First-principles data

PBEsol+DMFT predicts that a substitutional nickel impurity at the cobalt site (Ni_Co) (next to 9 Co and 3 Ir) in IrCo2Ag (R-3m) (doped with 25% nickel) has a max. long-lived d moment (PM state) of 1.456 μ_B and a max. instantaneous d moment of 1.814 μ_B. r2SCAN meta-GGA gives Hf2ZrNbN4 (I-4m2) an a-axis length of 4.515 Å, a length of lattice vector c of 9.030 Å, a crystallographic density D_x of 10.77 g/cc, an average nearest-neighbour interatomic distance of 2.229 Å and a minimum distance between any two atoms of 2.211 Å. DFT-LDA predicts that a (010) slab of Ag2CdGeSe3Te (Cm) (12.6 Å thin film) has a VBM depth below vacuum of 5.68 eV. r2SCAN meta-GGA gives a (001) slab of B1 SrS (14.9 Å thin film) an average nearest-neighbour interatomic distance of 2.996 Å, a geometric slab thickness excluding atomic radii of 12.10 Å and a minimum distance between any two atoms of 2.964 Å. r2SCAN meta-GGA predicts that Sc substituting for Sr in layered perovskite Sr2RuO4 (I4/mmm) (1 in 10) has a density of states within about 0.4 eV of the Fermi energy of 0.478 states/eV per atom. HSE06 hybrid DFT predicts that Ga2Al2AsSb3 (C2) has a calculated largest spacing between adjacent energy levels near the Fermi level of 1.310 eV and a calculated gap between the highest occupied and lowest unoccupied levels of 1.310 eV. DFT (PBEsol) predicts that a (100) slab of FeCo5Zn2 (I4/mmm) (9.8 Å thin film) has a density of states within about 0.2 eV of the Fermi energy of 0.962 states/eV per atom, a spin polarization P close to the Fermi level of -58.26 % and a maximum atom-resolved spin moment of 2.814 μ_B. PET-OMAD-S (machine-learned potential) predicts that TaTi6Nb5Al12 (I4mm) has a compression modulus of 123 GPa. DFT-LDA predicts that Si substituting for Ge (site 3 of 4) in Zr2CuGe4 (Cmcm) (12.5% Si) has a density of states within about 0.4 eV of the Fermi energy of 0.301 states/eV per atom. HSEsol predicts that the (010) surface of Hf6CoPd2 (Amm2) (13.7 Å film) has a density of states within about 0.2 eV of the Fermi energy of 0.715 states/eV per atom. MACE-MPA-0 (machine-learned potential) gives Ca4Pt3 (R-3m) an enthalpy of formation of -0.85 eV atom⁻¹. HSE06 hybrid DFT gives a neutral gallium-on-indium antisite defect (Ga_In) (site 1 of 2) in In2GaBP4 (Pm) (supercell of 32 atoms) a calculated largest spacing between adjacent energy levels near the Fermi level of 0.965 eV and a calculated gap between the highest occupied and lowest unoccupied levels of 0.965 eV.